We ran transition-state theory on rev-vdW-DF2//r2SCAN+rVV10 (no better than guessing on published processes) on the initial uptake of triisobutylaluminium with no inhibitor on bare Cu(111) versus methylated amorphous SiO2 (a model of SiOCH), with 2.8 Si-CH3 and 1.4 OH per nm² (precursor at 10 Pa) (remark: this method missed its lab check on sticking probabilities; first steps on ideal surfaces, not a film's selectivity; one patch of a glass that a learned potential made; the limits are for a further step that takes 1 s or no time; the slab may have a lower form; this approach missed its lab check on selectivity; uptake on Cu(111) may be too high) and found that its lower limit of the common logarithm of the Cu(111)-to-SiOCH uptake-rate ratio at 350 °C is -1.1 and its upper estimate of log10 of the uptake rate on Cu(111) relative to SiOCH at 350 °C is 0.2.